{"compound": "Cr₃GaMn₂Se₈", "space_group": "#166", "method": "DFT (r2SCAN)", "K/G": 2.41, "speed of sound (longitudinal) [km/s]": 4.61, "speed of sound (transverse waves) [km/s]": 2.38, "average elastic wave velocity v_m [km/s]": 2.67, "T_Debye [K]": 284, "minimum lattice thermal conductivity κ_min [W/mK]": 0.67}
{"compound": "Ta2NiAl", "space_group": "P4mm", "method": "DFT (r2SCAN)", "intensity reflection coefficient at 450 nm [%]": 49, "intensity reflection coefficient at 550 nm [%]": 54, "intensity reflection coefficient at 633 nm [%]": 54, "intensity reflection coefficient at 650 nm [%]": 54}
{"compound": "Y4BeI5", "space_group": "C2/m", "method": "r²SCAN+rVV10", "mean atomic volume [Å3/atom]": 32}
{"compound": "In₃ZnZr₁₂", "space_group": "#123", "method": "DFT (r2SCAN)", "bulk elastic modulus [GPa]": 99}
{"compound": "Ca3Ir2Zn", "space_group": "R-3c", "method": "DFT (r2SCAN)", "Drude plasma energy ħΩ_p [eV]": 3.71, "Fermi velocity v_F (rms) [×10⁵ m/s]": 5.55, "bulk resistivity × electron mean free path [×10⁻¹⁶ Ω m²]": 21.8, "minimum plasma frequency [eV]": 2.23, "max. plasma freq. [eV]": 5.60, "resistivity × MFP along the best axis [×10⁻¹⁶ Ω m²]": 10.2}
{"compound": "Zn₃AgSc₄", "space_group": "#166", "method": "DFT (r2SCAN)", "Im ε_inter at ħω = 0.5 eV": 25, "Im ε_inter at ħω = 0.75 eV": 8.0, "Im ε_inter at ħω = 1 eV": 7.1, "Im ε_inter at ħω = 1.25 eV": 14, "Im ε_inter at ħω = 1.5 eV": 16, "Im ε_inter at ħω = 2 eV": 13}
{"compound": "K₃CsSe₂", "space_group": "#26", "method": "hybrid DFT (HSE06)", "theoretical bandgap energy [eV]": 3.0}
{"compound": "ZrAl2Si", "space_group": "Cmcm", "method": "DFT (r2SCAN)", "Re(ε) at 633 nm": 1.1, "imaginary part of the relative permittivity at 633 nm": 45}
{"compound": "MgH₄S₂Cl₂", "space_group": "#12", "method": "r²SCAN+rVV10 shifted to the HSE06 gap", "refractive index at 589 nm in a direction 43° from the a axis": 1.71, "b-axis refractive index at 589 nm": 1.78, "n (λ = 589 nm, E at 45° to c)": 1.81}
{"compound": "Sn₃AlZr₂", "space_group": "#38", "method": "DFT (r2SCAN)", "number of electrons in occupied 4d states per Zr atom": 3.3, "occupied Zr 4d band center relative to the Fermi level [eV]": -1.97, "number of electrons in occupied 3p states per Al atom": 2.1, "occupied Al 3p band center relative to the Fermi level [eV]": -3.35, "number of electrons in occupied 5s states per Sn atom": 1.3, "occupied Sn 5s band center relative to the Fermi level [eV]": -7.61}
{"compound": "PdRhTi", "space_group": "#194", "method": "DFT (r2SCAN)", "electric field gradient V_zz at Pd [×10²¹ V/m²]": -2.67, "(V_xx − V_yy)/V_zz at the Pd site": 0.00, "Pd quadrupolar coupling constant C_Q (absolute value) [MHz]": 42.7, "highest Pd NQR frequency [MHz]": 12.8}
{"compound": "AgKH₂", "space_group": "#122", "method": "r²SCAN + spin-orbit coupling", "magnitude of the valence-band spin splitting [meV]": 0.00, "valence-band spin-splitting constant [eV Å]": 0.07, "SOC-induced conduction-band spin splitting [meV]": 41}